Computed values

compound, space group, system, functional, remark, result
"GaAs(110) slab, initially bare, with Cl surface coverage of 11.8 atoms per square nanometre", -, 1.35 nm² cell, r2SCAN+rVV10, "a rebuilt layer, which a real surface needn't reach", "mean Bader charge before modification of surface As bonded to 1 Cl of the added atoms -0.63 e; average Bader charge on surface As atoms with 1 added Cl, after surface modification 0.62 e"
2H-tungsten diselenide, #194, "N substituting for Se complexed with the Se vacancy (N_{Se}–V_{Se}), 2H polytype, at the measured lattice, charge -1, C1 symmetry, local vibrational mode: the 2nd highest of 4", DFT-PBEsol, the ground state's spin is unsure, harmonic vibrational frequency 580 cm-1
a-InGaO (In:Ga = 1:2), -, "O atom (bonded to 1 In and 2 Ga; 3.69 Å from the defect) at interstitial H (charge +1; as a hydroxyl; nearest metals Ga at 2.3 Å, Ga at 2.4 Å, In at 2.8 Å, Ga at 3.0 Å and Ga at 3.0 Å)", DFT-r2SCAN, "not checked against measurements; a learned potential made the glass; without the cell's charged background, about 0.2 eV higher per unit of positive charge; with the core hole its sign may differ", "O 1s binding energy shift without final-state effects, relative to the O average in the defect-free film -0.15 eV; initial-state O 1s core-level binding energy shift relative to the same atom in the defect-free structure 0.07 eV"
amorphous phase of In-Ga-Zn-O with 3:1:1 cation stoichiometry, -, "Ga atom (bonded to 4 O; 2.95 Å from the defect) at an O vacancy with one H 2.2 Å away (charge -1; as H on metal; the missing O was bonded to 2 In and 1 Zn; the metals nearest to the vacant site are In at 1.6 Å, Zn at 1.7 Å, In at 2.4 Å, Ga at 3.3 Å and In at 3.5 Å)", DFT-r2SCAN, "not checked against measurements; a learned potential made the glass; it may ionize in a larger cell; metals trap two of the electrons, and in HSE06 such forms are almost never as stable as charge +1; without the cell's charged background, about 0.2 eV higher per unit of positive charge; with the core hole its sign may differ", "Ga 1s binding energy shift without final-state effects, relative to the Ga average in the defect-free film 0.38 eV; initial-state Ga 1s core-level binding energy shift relative to the same atom in the defect-free structure -0.01 eV"
alpha-tungsten monoboride, #141, -, DFT-r2SCAN, not checked against measurements, "(ρ₀λ)_a, constant mean free path 9.25 ×10⁻¹⁶ Ω m²; resistivity–mean free path product for transport along c, constant-λ approximation 14.3 ×10⁻¹⁶ Ω m²; direction-averaged ρ₀λ product (constant mean free path approximation) 10.5 ×10⁻¹⁶ Ω m²"
"2H-MoSe₂:V (P63/mmc, [V] = 6.7×10²⁰ cm⁻³, 4.17% of Mo sites)", -, "bulk layered crystal, periodic array of neutral dopants, at the undoped r2SCAN+rVV10 lattice, no spin-orbit coupling", r2SCAN on r2SCAN+rVV10 geometries, not checked against measurements, "doped-to-undoped band velocity ratio at the Fermi surface, corrected for supercell band folding 0.91; unfolded spectral weight at the Fermi wave vector kF 76 %; V-derived fraction of the band at the Fermi level EF 12 %; projected weight of the undoped band on the atom to be replaced, at the Fermi surface 3.2 %"
a single Zr adatom on bare GaN(10-10), -, -, r2SCAN+rVV10, -, "adatom–N bond length (shortest) at the lowest-barrier diffusion transition state 1.86 Å; vertical distance above the clean surface's outermost atom at the saddle of the minimum-barrier hop 1.69 Å; net atomic charge from Bader analysis at the saddle of the easiest hop 1.22 e; abs(μ_spin) on the adatom (Hirshfeld, easiest-hop saddle) 1.24 Bohr magnetons"
vitreous Hf₂Si₂O₅N₂, -, "reaction Si-N + HBr → Si-Br + H-N of one molecule with one Si-N bond, at one 1.78 Å bond picked for a low transition state, with the attacked Si bonded to 2 O and 2 N, and the leaving N to 1 Si and 3 Hf at angles of 98°, 112° and 136° to the bond", rev-vdW-DF2 on r2SCAN+rVV10 geometries, "barely checked against measurements; a learned potential made the glass; other bonds change too; probably about 0.2 eV too low, to judge by coupled cluster on molecules; the search is unsure in glasses with a metal; the highest of 2 saddles; a higher saddle may lie on the way", relative TS energy ΔETS (w.r.t. the gas-phase reactant and guest-free glass) 2.06 eV